| formula | case | theory | remark | adsorption energy before reaction (negative if bound) [eV] | E(adsorbed products) − E(separated reactants), before desorption [eV] |
|---|---|---|---|---|---|
| α-cristobalite SiO2(101) surface with a single-silanol density of 4.9 nm⁻² | reaction O-H* + Co(MeCp)2 → O-Co(MeCp)* + MeCpH (first ligand exchange), surface supercell of 1.63 nm² | rev-vdW-DF2//r2SCAN+rVV10 | not checked against measurements | -0.72 | 0.28 |